We ran DFT (PBE) on the neutral point defect V_Sc in zinc-blende scandium nitride (N-rich limit, 32-atom supercell) and found that its formation energy E_f is 6.14 eV.
We ran DFT (PBEsol) on the neutral point defect In_Ga in trigonal GaIn2ScN4 in P3m1, #156 (32 atoms per supercell) and found that its average outward displacement of the defect's nearest neighbors is 0.137 Å and its largest atomic shift in the host crystal is 0.139 Å.
When the neutral point defect V_N in orthorhombic NbTaN2 in Amm2, #38 ((11-20)-oriented, in-plane biaxial strain of +3%, supercell size 32 atoms) is calculated with DFT (PBE), the average outward displacement of the defect's nearest neighbors is 0.008 Å and the largest atomic shift in the host crystal is 0.057 Å.
We ran DFT (r2SCAN) on a neutral Ge-on-Au antisite in ScAuGe in P63mc (36-atom cell, from the pure elements) (remark: doubtful: it includes the strain energy of another functional's geometry) and found that its formation energy E_f is 2.24 eV.
We ran DFT (PBE) on a (10-10)-oriented rhombohedral ZnMgO2 surface in R-3m, #166 (thickness t = 5.3 Å) and found that its electron affinity (EA) is 3.77 eV.
We ran DFT (LDA) on β-germanium nitride and found that its average volume per atom is 12.3 Å³/atom.
When SrCa3Zn2W2O12 in P1 is calculated with vdW-DF-C09 (remark: doubtful), the hole effective mass (harmonic mean over directions) is 0.848 m_e.
When a (10-10)-oriented alpha-quartz silica surface (thickness t = 5.7 Å) is calculated with DFT (PBEsol), the electron affinity (EA) is 5.17 eV. Experiment gives SiO2 (amorphous) an electron affinity of 0.9 eV (298 K).
We ran DFT (PBEsol) on the point defect N_O (site 2 of 6) in trigonal Zn5MgO6 in P3m1, #156 (sublattice concentration 1/18) and found that its lattice constant a is 3.239 Å, its lattice parameter c is 15.64 Å, its mean dopant-site bond length (CN = 4) is 1.929 Å and its ΔV_atom/V_atom is -0.111 %.
When a (11-20)-oriented hexagonal LiNa3S4 surface in P-6m2, #187 (thickness t = 8.6 Å) is calculated with DFT (PBEsol), the surface formation energy is 0.37 J/m2.
When orthorhombic InSc2N3 in Immm, #71 is calculated with DFT (PBEsol), the G_Hill is 127.7 GPa, the E_Hill is 315.9 GPa, the polycrystalline Poisson's ratio ν (Hill average) is 0.237, the aggregate compressional wave velocity V_P is 7.940 km s⁻¹, the transverse elastic wave velocity in the polycrystal is 4.663 km s⁻¹ and the elastic Debye temperature θ_D is 679.3 K.
We ran MACE-MPA-0+D3(BJ) (machine-learned potential) on Cd substituting for Li (site 2 of 5) in Li5CuCl6 in P3m1 (1 in 15) and found that its substitutional energy is 2.93 eV.
We ran DFT (PBE) on a free-standing 2D crystal of InBi2SbTe6 and found that its calculated max. energy gap near E_F is 0.572 eV and its calculated energy gap between occupied and unoccupied states is 0.572 eV.
We ran SCAN on the point defect Se_Cl (next to 6 K) in trigonal NaK2Cl3 in P-3m1, #164 (16.7% Se doping, in-plane biaxial strain of +1.5%, (0001) orientation (pseudocubic {111})) and found that its net spin magnetisation per cell is 1 μB and its maximum spin magnetic moment on a single atom is 0.429 μB.
We ran DFT (PBEsol) on tetragonal YVO4 (yttrium orthovanadate) in I4_1/amd, #141 and found that its ΔH_f is -3.13 eV/atom.
When a (010)-oriented orthorhombic TaTiSi4 surface in Amm2, #38 (thickness t = 3.5 Å) is calculated with DFT (PBEsol), the mean NN distance is 2.471 Å, the slab thickness between the outermost nuclei is 3.276 Å and the shortest interatomic distance is 2.369 Å.